Simulation summary

low-density non-crystalline InGaZnO4 (mass density 5.53 g/cm³), O atom (bonded to 1 In, 1 Ga and 1 Zn; 3.22 Å from the defect) at an O vacancy holding one H (charge -1; as H on metal; the missing O was bonded to 1 In, 1 Ga and 1 Zn; nearest metals Zn at 1.8 Å, In at 2.4 Å, Ga at 2.8 Å, In at 2.9 Å and Zn at 3.0 Å) by r²SCAN (remark: such values missed their lab check; a learned potential made the glass; metals trap two of the electrons, and in HSE06 such forms are almost never as stable as charge +1; includes a lasting rearrangement of the glass) → ¹⁷O NMR quadrupolar coupling parameter C_Q 6.03 MHz, quadrupolar asymmetry parameter η_Q 0.48